DFT results

DFT (r2SCAN) gives tetragonal Zn4 Zr5 in I4/mmm a width of the hyperbolic range of photon energy of 0.00 eV, a chroma C* of 1, a lightness L* of 80.1, a redness a* of -1, a yellowness b* of 1 and a least plasma energy over polarisations of 1.48 eV.

DFT (r2SCAN) predicts that tetragonal Ga2 O1 Sc4 in I4/mmm has a width of the hyperbolic range of photon energy of 0.00 eV, a chroma C* of 4, a lightness L* of 75, a redness a* of 2, a yellowness b* of 3 and a least plasma energy over polarisations of 1.45 eV.

r²SCAN+rVV10 gives rhombohedral ordered LaTe0.75S0.25 in R-3m a width of the hyperbolic range of photon energy of 0.00 eV, a chroma C* of 11, a lightness L* of 51, a redness a* of 6, a yellowness b* of 10 and a least plasma energy over polarisations of 2.46 eV.

DFT (r2SCAN) gives cubic Al2 C1 Ti6 in Fm-3m a width of the hyperbolic range of photon energy of 0.00 eV, a chroma C* of 7, a lightness L* of 75.6, a redness a* of 1, a yellowness b* of -7 and a least plasma energy over polarisations of 1.95 eV.

DFT (r2SCAN) gives orthorhombic Li1 Sr3 Tl1 in Cmcm a width of the hyperbolic range of photon energy of 0.00 eV, a chroma C* of 5, a lightness L* of 74.8, a redness a* of 5, a yellowness b* of 0.0 and a least plasma energy over polarisations of 2.19 eV.

DFT (r2SCAN) gives rhombohedral ordered ScTe0.5S0.5 in R3m a width of the hyperbolic range of photon energy of 0.00 eV, a chroma C* of 11, a lightness L* of 67, a redness a* of 6, a yellowness b* of 8 and a share of sunlight that a flat surface absorbs of 53 %.

r²SCAN+rVV10 gives chalcopyrite CdSnAs2 in I-42d a width of the hyperbolic range of photon energy of 0.00 eV, a chroma C* of 7, a lightness L* of 68, a redness a* of 4, a yellowness b* of 5 and a share of sunlight that a flat surface absorbs of 62 %.

r²SCAN+rVV10 predicts that orthorhombic Ni1 Sc3 Sn2 in Pnma has a width of the hyperbolic range of photon energy of 0.00 eV, a chroma C* of 2, a lightness L* of 74, a redness a* of 1, a yellowness b* of 2 and a least plasma energy over polarisations of 1.07 eV.

DFT (r2SCAN) gives LaCu4GeP2 in P4/nmm a width of the hyperbolic range of photon energy of 0.00 eV, a chroma C* of 5, a lightness L* of 75, a redness a* of -2, a yellowness b* of -5 and a least plasma energy over polarisations of 4.30 eV.

DFT (r2SCAN) predicts that rhombohedral Co2 Ga4 Mn1 in R-3m has a width of the hyperbolic range of photon energy of 0.00 eV, a chroma C* of 6, a lightness L* of 73.6, a redness a* of 5, a yellowness b* of 5 and a least plasma energy over polarisations of 1.28 eV.

DFT (r2SCAN) predicts that rhombohedral La3 Pd2 Rh7 in R-3m has a width of the hyperbolic range of photon energy of 0.00 eV, a chroma C* of 4, a lightness L* of 82, a redness a* of 1, a yellowness b* of 4 and a least plasma energy over polarisations of 2.67 eV.

DFT (r2SCAN) gives orthorhombic Fe1 Hf4 N2 in Cmcm a width of the hyperbolic range of photon energy of 0.00 eV, a chroma C* of 2, a lightness L* of 72, a redness a* of 2, a yellowness b* of -0.3 and a least plasma energy over polarisations of 1.16 eV.

DFT (r2SCAN) predicts that tetragonal Cu1 Nb1 Ti1 in P4/nmm has a width of the hyperbolic range of photon energy of 0.00 eV, a chroma C* of 4, a lightness L* of 81, a redness a* of 4, a yellowness b* of 2 and a least plasma energy over polarisations of 3.66 eV.

DFT (r2SCAN) predicts that hexagonal Pd5 Sr1 in P6/mmm has a width of the hyperbolic range of photon energy of 0.00 eV, a chroma C* of 3, a lightness L* of 82, a redness a* of 1, a yellowness b* of 3 and a least plasma energy over polarisations of 4.36 eV.

DFT (r2SCAN) predicts that orthorhombic Co1 Si1 Zr1 in Pnma has a width of the hyperbolic range of photon energy of 0.00 eV, a chroma C* of 3, a lightness L* of 76, a redness a* of -1, a yellowness b* of 3 and a least plasma energy over polarisations of 1.80 eV.

DFT (r2SCAN) gives orthorhombic Bi7 La3 in Cmmm a width of the hyperbolic range of photon energy of 0.00 eV, a chroma C* of 2, a lightness L* of 81, a redness a* of 0.00, a yellowness b* of -2 and a least plasma energy over polarisations of 3.45 eV.

DFT (r2SCAN) gives Hf4PdCu in Cmmm a width of the hyperbolic range of photon energy of 0.00 eV, a chroma C* of 2, a lightness L* of 80, a redness a* of -1, a yellowness b* of 1 and a least plasma energy over polarisations of 3.40 eV.

r²SCAN+rVV10 gives trigonal In1 S3 Sb2 in P-3m1 a width of the hyperbolic range of photon energy of 0.00 eV, a chroma C* of 4, a lightness L* of 71, a redness a* of -3, a yellowness b* of 3 and a share of sunlight that a flat surface absorbs of 61 %.

DFT (r2SCAN) predicts that monoclinic Pd3 Te4 in C2/m has a width of the hyperbolic range of photon energy of 0.00 eV, a chroma C* of 7, a lightness L* of 87, a redness a* of -1, a yellowness b* of 7 and a least plasma energy over polarisations of 3.73 eV.

DFT (r2SCAN) predicts that trigonal As1 Bi4 Se7 in P-3m1 has a width of the hyperbolic range of photon energy of 0.00 eV, a chroma C* of 5, a lightness L* of 82, a redness a* of -2, a yellowness b* of -4 and a least plasma energy over polarisations of 0.84 eV.

DFT (r2SCAN) gives monoclinic Al3 Ca2 Sn1 in Cm a width of the hyperbolic range of photon energy of 0.00 eV, a chroma C* of 5, a lightness L* of 79, a redness a* of -1, a yellowness b* of -5 and a least plasma energy over polarisations of 3.46 eV.

DFT (r2SCAN) gives La2PtAl6Ge4 in R-3m a width of the hyperbolic range of photon energy of 0.10 eV, a chroma C* of 5, a lightness L* of 74, a redness a* of 5, a yellowness b* of 2 and a least plasma energy over polarisations of 2.10 eV.

r²SCAN+rVV10 gives tetragonal Ge2 Ni2 Y1 in I4/mmm a width of the hyperbolic range of photon energy of 0.00 eV, a chroma C* of 2, a lightness L* of 69, a redness a* of 0.00, a yellowness b* of -2 and a least plasma energy over polarisations of 4.49 eV.

r²SCAN+rVV10 predicts that cubic Cu1 Hf1 In1 Pd1 in F-43m has a width of the hyperbolic range of photon energy of 0.00 eV, a chroma C* of 14, a lightness L* of 72.2, a redness a* of 7, a yellowness b* of 12 and a least plasma energy over polarisations of 4.28 eV.

DFT (r2SCAN) predicts that monoclinic As4 Pd7 Pr3 in C2/m has a width of the hyperbolic range of photon energy of 0.00 eV, a chroma C* of 2, a lightness L* of 72, a redness a* of -1, a yellowness b* of -1 and a least plasma energy over polarisations of 2.18 eV.

DFT (r2SCAN) predicts that orthorhombic ordered HoGe0.25Si0.75 in Pmm2 has a width of the hyperbolic range of photon energy of 0.45 eV, a chroma C* of 4, a lightness L* of 71, a redness a* of 2, a yellowness b* of -3 and a least plasma energy over polarisations of 2.05 eV.

DFT (r2SCAN) predicts that Zr5C4 in R-3m has a width of the hyperbolic range of photon energy of 0.00 eV, a chroma C* of 8, a lightness L* of 72, a redness a* of 5, a yellowness b* of -5.7 and a least plasma energy over polarisations of 2.00 eV.

DFT (r2SCAN) predicts that Lu3Th in P63/mmc has a width of the hyperbolic range of photon energy of 0.00 eV, a chroma C* of 1, a lightness L* of 81, a redness a* of -1, a yellowness b* of -1 and a least plasma energy over polarisations of 2.52 eV.

DFT (r2SCAN) gives orthorhombic La3 Rh1 Sn1 in Pnma a width of the hyperbolic range of photon energy of 0.00 eV, a chroma C* of 4, a lightness L* of 76, a redness a* of 4, a yellowness b* of 3 and a least plasma energy over polarisations of 1.16 eV.

r²SCAN+D4 gives rhombohedral Bi3 Se4 in R-3m a width of the hyperbolic range of photon energy of 0.18 eV, a chroma C* of 8, a lightness L* of 77, a redness a* of -4, a yellowness b* of -7 and a least plasma energy over polarisations of 1.64 eV.

DFT (r2SCAN) predicts that trigonal Al2 Co2 Si1 in P-3m1 has a width of the hyperbolic range of photon energy of 0.00 eV, a chroma C* of 11, a lightness L* of 70, a redness a* of -2, a yellowness b* of 10 and a least plasma energy over polarisations of 4.14 eV.

DFT (r2SCAN) gives orthorhombic C1 Nb3 in Pmmn a width of the hyperbolic range of photon energy of 0.00 eV, a chroma C* of 3, a lightness L* of 80, a redness a* of -1, a yellowness b* of 2 and a least plasma energy over polarisations of 3.66 eV.